DFT results

With r2SCAN+rVV10 shifted to the HSE06 gap, we obtain for C15H17BrO3S (P-1) a refractive index at 589 nm in a direction 32° from the b axis of 1.60, a refractive index at 589 nm for light polarized at 48° to a of 1.81 and a n(589 nm) at 32° from c of 1.95. With r2SCAN meta-GGA, we obtain for Ga6Ni4La (P-6m2) a Ga 4s orbital occupancy per atom of 1.1, a normalized first moment of the occupied Ga 4s projected density of states about E_F of -6.64 eV, a Ga 4p orbital occupancy per atom of 2.2 and a normalized first moment of the occupied Ga 4p projected density of states about E_F of -3.89 eV. With r2SCAN meta-GGA, we obtain for Ir2CoNb (Amm2) an enthalpy of formation of -0.5 eV per atom. With r2SCAN meta-GGA, we obtain for Mn3Al (Fm-3m) a L* of 66, an a* coordinate in CIELAB color space of 5, a b* (CIELAB color) of -8 and a chroma (C*_ab) of 9. Calculations on Hf2GeAs (P4/mmm) with r2SCAN meta-GGA yield a plasma frequency ω_p of 5.12 eV, a root mean square (RMS) electron velocity on the Fermi surface of 7.45 ×10⁵ m/s, a ρ_0 × λ of 14.4 ×10⁻¹⁶ Ω m², a lowest free-carrier plasma energy of 5.00 eV, an ω_p,max of 5.36 eV and an electrical resistivity times electron mean free path (ρ·λ) for transport along the best axis of 13.5 ×10⁻¹⁶ Ω m². Calculations on BaSr2Pt (Cc) with r2SCAN meta-GGA yield a plasma frequency ω_p of 1.79 eV, a root mean square (RMS) electron velocity on the Fermi surface of 2.79 ×10⁵ m/s, a ρ_0 × λ of 46.5 ×10⁻¹⁶ Ω m², a lowest free-carrier plasma energy of 1.60 eV, an ω_p,max of 1.97 eV and an electrical resistivity times electron mean free path (ρ·λ) for transport along the best axis of 40.5 ×10⁻¹⁶ Ω m². With r2SCAN meta-GGA, we obtain for Ca2AgGa2 (P4/mbm) a distance between nearest gallium atoms of 2.56 Å, a shortest Ag–Ga bond length of 2.81 Å and a shortest Ca–Ga bond length of 3.06 Å. Calculations on BiCa2F (P4/nmm) with r2SCAN meta-GGA yield a computed lowest direct bandgap of 1.08 eV and a bandgap calculated with spin–orbit coupling (SOC) of 0.55 eV.